Calculated properties

Calculations on a cobalt substitutional on aluminum in 2H-AlN (defects of charge +2 at 1×10²⁰ cm⁻³, no scattering by free electrons or holes, mean over crystal directions) with PBEsol (partly with r²SCAN force constants) + T-matrix and Boltzmann transport (remark: the same calculation in r2SCAN missed its lab check on dopants that give free carriers; the defect's scattering is probably a little low; from a small supercell, whose images affect the defect strongly) yield a κ_lat at 300 K with boundary scattering (L = 20 nm) of 26.5 W m-1 K-1, a κ_lat at 300 K with boundary scattering (L = 100 nm) of 53.6 W m-1 K-1 and a κ_lat at 300 K with boundary scattering (L = 1000 nm) of 96.1 W m-1 K-1.
With HSE06 (partly with r²SCAN force constants) + T-matrix and Boltzmann transport, we obtain for an interstitial zinc atom in alpha-Ga2O3 (charge +2, defect conc. 1E20 cm-3, w/o free-carrier scattering) (remark: the same calculation in r2SCAN missed its lab check on dopants that give free carriers; the defect's scattering is probably a little low) a 300 K lattice thermal conductivity k⊥c of 11.4 W m-1 K-1 and a κph(300 K) along c of 12.7 W m-1 K-1.
Calculations on a zirconium substitutional on aluminum in zincblende AlSb (charge +1, defect conc. 1E20 cm-3, w/o free-carrier scattering) with r²SCAN + T-matrix and Boltzmann transport (remark: this method missed its lab check on dopants that give free carriers; the defect's scattering is probably a little low) yield a κ_lat at 300 K with boundary scattering (L = 20 nm) of 4.27 W m-1 K-1, a κ_lat at 300 K with boundary scattering (L = 100 nm) of 8.52 W m-1 K-1 and a κ_lat at 300 K with boundary scattering (L = 1000 nm) of 14.6 W m-1 K-1.
With PBEsol (partly with r²SCAN force constants) + T-matrix and Boltzmann transport, we obtain for a nitrogen substitutional on selenium in cubic ZnSe (charge -1, defect conc. 1E20 cm-3, w/o free-carrier scattering) (remark: the same calculation in r2SCAN missed its lab check on dopants that give free carriers) a lattice thermal conductivity κL at 300 K in the mass-only approximation for defect scattering of 16.7 W m-1 K-1.
With r²SCAN + T-matrix and Boltzmann transport, we obtain for a barium substitutional on carbon in 4H-SiC (4H polytype, hexagonal carbon site, q = +2, 2 unpaired spins, without phonon-carrier scattering, defect density 1e20 cm⁻³, orientation-averaged) (remark: this method missed its lab check on dopants that give free carriers; the defect's scattering is probably a little low; leaves out scattering by the defect's spin or reorientation) a κ_lat at 300 K with boundary scattering (L = 20 nm) of 22.9 W m-1 K-1, a κ_lat at 300 K with boundary scattering (L = 100 nm) of 47.4 W m-1 K-1 and a κ_lat at 300 K with boundary scattering (L = 1000 nm) of 76.7 W m-1 K-1.